First-principles data

* Sc₂BiO (001) (No. 129): r2SCAN r²SCAN adsorption energy E_ads of molecularly adsorbed H₂O -0.77 eV
* LiTiVO₄ (No. 78): r²SCAN+U formation enthalpy -2.8 eV atom⁻¹
* Zr₅Mn (No. 65): r2SCAN total magnetic moment per atom 0.0 μB per atom
* Hg₂CdTe₂S (No. 156): r²SCAN+rVV10 cell volume per atom 31 Å³/atom
* LuV₂O₆ (No. 2), neutral vacant vanadium site (Va_V), in the vanadium-rich limit: r²SCAN+U formation energy E_f 6.9 eV
* AgZnInSe₃ (No. 8): r2SCAN cell volume per atom 26 Å³/atom
* Ge₃As₂P (No. 12): HSE06 theoretical bandgap energy 0.8 eV
* HfSe₂S (No. 11): G0W0 with spin-orbit coupling theoretical bandgap energy 1.4 eV
* ordered Ba₁.₅Ca₀.₅Zn (No. 99): r²SCAN+rVV10 formation enthalpy -0.1 eV atom⁻¹
* Tl₂CN₂ (No. 2): r²SCAN+rVV10 G 11 GPa, Young's modulus 28 GPa
* MgNiIn (013) (No. 70), spin-restricted: r2SCAN workfunction 3.9 eV
* petedunnite (CaZnSi₂O₆), (110) surface plane: G0W0@r²SCAN, with the vacuum from r²SCAN (remark: about 0.6 eV more on a face of like energy) G0W0 electron affinity of the most stable surface 2.10 eV, G0W0 ionization potential of the most stable surface 9.45 eV
* Y₅Nb₂O₁₂ (No. 12): r²SCAN+rVV10 maximum atomic magnetic moment μ_max 0.18 μB, magnetization 0.00 T, energy of the lowest non-ferromagnetic order relative to the ferromagnetic state -19 meV per magnetic atom
* Zn₁₅NiV₁₆O₄₈ (No. 1): r²SCAN+U G 54 GPa, Young's modulus 144 GPa
* Li₇In₂ (10-11) (No. 164): r2SCAN surface energy per unit area 0.6 J m-2
* SiTe (R3m): optB86b-vdW theoretical bandgap energy 0.0 eV [observed: SiTe (amorphous): optical gap 1.24 eV (mobility edge to mobility edge transition, pump-probe reflectivity)]
* brownmillerite-type Ca₂Al₂O₅, N-on-O substitution (N_O): the study of a defect (r²SCAN+rVV10, along one configuration coordinate) Huang-Rhys factor of the defect 17.3, RT width of the acceptor PL band 0.73 eV
* Hf₇N₈ (212) (No. 2): the study of adsorption in HSE06 (starting from r²SCAN's structures) HSE06 adsorption energy of OH -1.68 eV
* Bi₄InSe₇ (No. 156): r²SCAN+rVV10 bulk modulus B0 33 GPa
* SiSeS (No. 46): r²SCAN+D4 cell volume per atom 27 Å³/atom
* Li₂NiSi (No. 216): r2SCAN G 58 GPa, Young's modulus 144 GPa
* Co₅Ga₆ (123) (No. 71): r2SCAN workfunction 4.7 eV
* MnMo17N36 (Cm): r2SCAN G 211 GPa, Young's modulus 525 GPa
* TlCdI₃ (No. 62): r²SCAN+rVV10 cell volume per atom 36 Å³/atom